Calculated properties

r2SCAN+rVV10 gives a Zr atom (bonded to 4 Cl, and to 2 N of the surface) of intact adsorbed ZrCl4 on amorphous Si$_{2}$N$_{2}$O with surface densities of 1.7 NH$_{2}$, 3.4 OH and 3.4 NH per nm² (at a coverage of 0.85/nm²) (remark: one small patch, and a learned potential made the glass; the surface is metastable, as it has a lower form) a shortest Zr–Cl bond length of 2.35 Å, a largest bond length d(Zr–Cl) of 2.45 Å, a closest Zr–N contact distance to the surface of 2.42 Å, a Zr-N bond length to surface (max) of 2.50 Å and a height h above the top non-H atom of the adsorbate-free slab of 1.4 Å.